1. ordered CdSiAs₀.₅P₁.₅ (301̄) (C2): DFT (r2SCAN) specific surface energy 0.8 J/m2
2. TaPt₂ intermetallic (Pnma), (110) slab: DFT (r2SCAN) specific surface energy 2.4 J/m2